First-principles data

HSE06 on r²SCAN geometries gives a Zn atom (bonded to 3 O and 1 H; to 4 O without the defect; 1.69 Å from the defect) at an O vacancy holding one H (charge +1; as H on metal; the missing O was bonded to 1 Ga and 3 Zn; nearest metals Zn at 1.8 Å, Zn at 1.8 Å, Zn at 2.7 Å, Zn at 2.9 Å and Ga at 2.9 Å) in amorphous oxide with a metal composition of In:Ga:Zn = 1:3:6 (remark: such values missed their lab check; a learned potential made the glass; includes a lasting rearrangement of the glass) a quadrupole coupling C_Q of ⁶⁷Zn of -21.5 MHz.

r²SCAN predicts that a Zn atom (bonded to 4 O; 3.64 Å from the defect) at an O vacancy (charge +2; the missing O was bonded to 2 Ga and 1 Zn; nearest metals Zn at 2.0 Å, Ga at 2.4 Å, Ga at 3.0 Å, Zn at 3.5 Å and In at 3.6 Å) in amorphous oxide with a metal composition of In:Ga:Zn = 1:4:1 (remark: such values missed their lab check; a learned potential made the glass) has a quadrupole coupling C_Q of ⁶⁷Zn of 40.0 MHz and a field-gradient asymmetry η of 0.47.

LAK on r²SCAN geometries gives a Zn atom (bonded to 4 O; to 5 O without the defect; 3.13 Å from the defect) at an O vacancy with one H 3.0 Å away (charge -1; as H on metal; the missing O was bonded to 2 Ga and 2 Zn; the metals nearest to the vacant site are Ga at 1.1 Å, Ga at 1.7 Å, Zn at 2.5 Å, Ga at 3.2 Å and Zn at 3.4 Å) in amorphous Ga-Zn mixed oxide with a molar Ga-to-Zn ratio of 2:1 (remark: such values missed their lab check; a learned potential made the glass; metals trap two of the electrons; includes a lasting rearrangement of the glass) a quadrupole coupling C_Q of ⁶⁷Zn of -12.3 MHz.

r²SCAN predicts that a Zn atom (bonded to 4 O; 2.52 Å from the defect) at an O vacancy (charge +2; the missing O was bonded to 1 In and 3 Zn; nearest metals Zn at 2.4 Å, In at 2.4 Å, Zn at 2.5 Å, Zn at 2.7 Å and Zn at 2.9 Å) in amorphous In-Zn mixed oxide with a molar In-to-Zn ratio of 1:3 (remark: such values missed their lab check; a learned potential made the glass) has a quadrupole coupling C_Q of ⁶⁷Zn of 26.4 MHz and a field-gradient asymmetry η of 0.81.

HSE06 on r²SCAN geometries predicts that a Zn atom (bonded to 4 O at 1.92 to 1.98 Å) in amorphous In-Zn mixed oxide with a molar In-to-Zn ratio of 1:2 (defect-free quenched configuration #3) (remark: such values missed their lab check; a learned potential made the glass) has a quadrupole coupling C_Q of ⁶⁷Zn of 18.0 MHz.

r²SCAN predicts that a Zn atom (bonded to 5 O; 2.63 Å from the defect) at interstitial H (charge -1; as a hydroxyl; nearest metals Zn at 2.4 Å, Zn at 2.5 Å, Zn at 2.6 Å, Zn at 2.6 Å and Zn at 2.8 Å) in amorphous Ga-Zn mixed oxide with a molar Ga-to-Zn ratio of 1:5 (remark: such values missed their lab check; a learned potential made the glass; it may ionize in a larger cell; metals trap two of the electrons, and in HSE06 such forms are almost never as stable as charge +1; includes a lasting rearrangement of the glass) has a quadrupole coupling C_Q of ⁶⁷Zn of 13.7 MHz and a field-gradient asymmetry η of 0.49.

HSE06 on r²SCAN geometries predicts that a Zn atom (bonded to 4 O; 3.33 Å from the defect) at an O vacancy (charge 0; the missing O was bonded to 1 Ga and 2 Zn; nearest metals Ga at 1.5 Å, Zn at 1.8 Å, Zn at 2.1 Å, Ga at 2.8 Å and Ga at 3.3 Å) in amorphous Ga-Zn mixed oxide with a molar Ga-to-Zn ratio of 1:1 (remark: such values missed their lab check; a learned potential made the glass) has a quadrupole coupling C_Q of ⁶⁷Zn of 21.7 MHz.

LAK on r²SCAN geometries predicts that a Zn atom (bonded to 3 O; to 4 O without the defect; 2.34 Å from the defect) at an O vacancy holding two H (charge +2; as one H on metal and a hydroxyl; the missing O was bonded to 2 In and 1 Zn; nearest metals In at 1.8 Å, Zn at 2.5 Å, Zn at 2.7 Å, In at 2.8 Å and Zn at 3.2 Å) in amorphous oxide with a metal composition of In:Ga:Zn = 2:1:2 (remark: such values missed their lab check; a learned potential made the glass; the structure isn't a minimum in HSE06; includes a lasting rearrangement of the glass) has a quadrupole coupling C_Q of ⁶⁷Zn of 51.9 MHz.